Task: estimate the SOGGA result for Ga4C3 (R-3m) (remark: doubtful: the gap is so narrow that the bands may be inverted).
Answer: m$_{e}$* 0.21 mₑ

Q: What does r2SCAN+D3(BJ)-ATM give for C18H10Cl2O2Se2 (P-1) (remark: doubtful)?
A: The m$_{e}$* is 5.69 mₑ.

Task: estimate the GGA-PBEsol result for CaO$_{6}$Pb$_{2}$Ti (F$\bar{4}$3m) (on the lattice of SrTiPb2O6).
Answer: m$_{e}$* 0.36 mₑ

Task: estimate the TASK result for TeBr3 (Cm) (remark: doubtful).
Answer: m$_{e}$* 2.00 mₑ

Task: estimate the r²SCAN result for CaFeCl5 (C2/c) (remark: not the ground state; doubtful).
Answer: m$_{e}$* 1.18 mₑ

Q: What does LDA give for As$_{2}$CsMg$_{3}$PZn (Pmm2) (-1.5% biaxial strain in the (010) plane, other dimensions held)?
A: The m$_{e}$* is 0.25 mₑ.

Q: What does r2SCAN+D3(BJ) give for monoclinic benzene (C6H6) (P21/c) (at 1 GPa)?
A: The m$_{e}$* is 1.23 mₑ.

Task: estimate the HSE06 result for AsAu$_{3}$H$_{3}$La$_{3}$Sb$_{2}$ (R3).
Answer: m$_{e}$* 0.27 mₑ

Q: What does rVV10 give for C$_{7}$H$_{5}$NS$_{5}$ (P$\bar{1}$) (-1.5% uniaxial strain along [100], other dimensions held)?
A: The m$_{e}$* is 1.21 mₑ.

Task: estimate the LDA result for Mg$_{4}$SeTe$_{4}$Zn (Cm) (+2.25% biaxial strain in the (001) plane, other dimensions held).
Answer: m$_{e}$* 0.14 mₑ

Task: estimate the TASK result for BaMgOP$_{2}$Sr$_{2}$ (I4mm).
Answer: m$_{e}$* 0.38 mₑ

Q: What does HISS give for C3H3BrN2O3 (P21/m)?
A: The m$_{e}$* is 3.95 mₑ.

Task: estimate the GGA-PBEsol result for MgO$_{3}$V (Cmcm) (+1.6% biaxial strain in the (100) plane) (remark: doubtful).
Answer: m$_{e}$* 2.19 mₑ

Task: estimate the GGA-PBEsol result for Ga7N2P5 (I-4m2).
Answer: m$_{e}$* 0.08 mₑ

Task: estimate the PBEsol+U+SOC result for CuAl3P2Se2 (P-4m2).
Answer: m$_{e}$* 0.42 mₑ

Q: What does r²SCAN give for mercuric tungstate (HgWO$_{4}$) (Cmcm)?
A: The m$_{e}$* is 0.47 mₑ.

Task: estimate the r2SCAN+D3(BJ) result for HfS$_{3}$Se$_{3}$Zr$_{2}$ (R3) (-1.5% uniaxial strain along [11-20], other dimensions held) (remark: doubtful).
Answer: m$_{e}$* 0.55 mₑ

Task: estimate the r²SCAN result for AgMo$_{2}$O$_{8}$Sc (P$\bar{3}$m1) (remark: doubtful).
Answer: m$_{e}$* 1.45 mₑ

Q: What does vdW-DF-C09 give for Br$_{4}$CsLi$_{2}$Rb (Imm2) (+1.2% shear strain between [100] and [010])?
A: The m$_{e}$* is 0.36 mₑ.

Task: estimate the HSE06+D3 result for C$_{16}$H$_{11}$BrO (P1) (remark: doubtful).
Answer: m$_{e}$* 6.59 mₑ

Task: estimate the r²SCAN result for B$_{2}$Ca$_{2}$O$_{7}$Si (P$\bar{4}$2$_{1}$m).
Answer: m$_{e}$* 0.58 mₑ

Task: estimate the r2SCAN+rVV10 result for PtS2O8 (C2/m).
Answer: m$_{e}$* 2.19 mₑ

Q: What does HSEsol give for Pb2Mg2SeTe3 (P-4m2)?
A: The m$_{e}$* is 0.71 mₑ.

Q: What does r2SCAN+D3(BJ) give for C$_{2}$H$_{4}$N$_{2}$Te$_{2}$ (P2$_{1}$/c)?
A: The m$_{e}$* is 1.05 mₑ.